PBEsol predicts that tetragonal Ti$_{5}$AgCo$_{4}$ (P4/mmm) has an incompressibility of 162 GPa.
v2-sregTM gives tetragonal ScZn$_{2}$PN$_{4}$ (I-4) a computed electronic band gap of 2.3 eV.
r²SCAN predicts that tetragonal ZrCdN$_{2}$ (I4$_{1}$/amd) has an elastic stiffness c13 of 133.4 GPa, an elastic stiffness c33 of 193.1 GPa, an elastic stiffness c44 of 104.3 GPa, a Poisson's ratio (Voigt–Reuss–Hill average) of 0.290, a polycrystalline longitudinal elastic wave velocity v$_{l}$ of 6.384 km s⁻¹ and a transverse wave speed c$_{T}$ in a polycrystalline solid of 3.474 km s⁻¹.
WC predicts that monoclinic AuNaTe$_{2}$ (C2/m) (-1% biaxial strain in the (001) plane) (remark: doubtful: it relaxed to a cell whose proportions differ from the given one's by over 8%) has a computed electronic band gap of 0.0 eV.